Computed values

SrCaAg2O4 [C2/m]; PBEsol; energy per atom referenced to the P-1 atomic arrangement 16.76 meV per atom